Calculated properties

| compound | case | functional | remark | result |
|---|---|---|---|---|
| methyl-functionalized amorphous SiO$_2$ (model of SiOCH) with 2.8 Si-CH$_3$/nm² and 1.4 OH/nm² | reaction hexyne → C6H10(CH3)* (in which the surface's Si-C bond parts, with what it took from the surface in brackets; hexyne = 3-hexyne), slab cell with a surface area of 1.45 nm² | optB88-vdW//r2SCAN+rVV10 | r2SCAN+rVV10 missed its lab check on barriers; one patch of a glass that a learned potential made; the slab may have a lower form | transition-state energy relative to the adsorbed state 3.70 eV; apparent barrier (transition state vs. separated reactants) 2.75 eV |
| non-crystalline Si$_3$N$_4$ with 4.3 surface NH$_2$ and 4.3 surface NH per square nanometer | reaction Ru(dmbd)(CO)3 → Ru(dmbd)(CO)2* + CO (Ru(dmbd)(CO)3 = tricarbonyl(2,3-dimethylbutadiene)ruthenium), slab cell with a surface area of 1.16 nm² | rev-vdW-DF2//r2SCAN+rVV10 | r2SCAN+rVV10 missed its lab check on barriers; its edge-sharing tetrahedra may be unusually reactive; one patch of a glass that a learned potential made; the slab has a lower form | transition-state energy relative to the adsorbed state 1.71 eV; apparent barrier (transition state vs. separated reactants) 1.04 eV |
| Si(111) with one H on each top Si atom | etch step Cl2(g) → Cl (on a further Si) + Cl (on a further Si), with the surface's Si-Si and Si-Si and Si-H parted (the first reaction of Cl2 near the Si-Si back bond of (*Si)2SiCl2; once the site has reacted with 1 HCl), A = 1.15 nm² per surface cell | rev-vdW-DF2//r2SCAN+rVV10 | r2SCAN+rVV10 missed its lab check on barriers; another bond may react more easily | intrinsic barrier from the adsorbed state 0.54 eV; energy of the transition state relative to the isolated reactants 0.27 eV; reverse barrier 1.24 eV; overall barrier (largest rise from any state to a later one) 0.54 eV |
| Si$_{0.5}$Ge$_{0.5}$(100)(2×1) with one F per dimer atom | etch step (*Si)2(*SiF)GeF + F(g) → (*Si)2GeF2 + *SiF• (F• breaking the Ge-Si dimer bond, from the Ge side), starting geometry around one Ge atom: Ge-F bond of 1.74 Å, Ge-Si bonds of 2.40, 2.41 and 2.46 Å, in a cell of 1.22 nm² | rev-vdW-DF2//r2SCAN+rVV10 | r2SCAN+rVV10 missed its lab check on barriers; a barrierless path may exist; its electronic state is in doubt; one random arrangement of the alloy; semilocal DFT tends to lower or remove radicals' barriers | E$_a$ from the initial state of the path 0.17 eV; energy of the transition state relative to the isolated reactants -3.03 eV; reverse barrier 0.31 eV |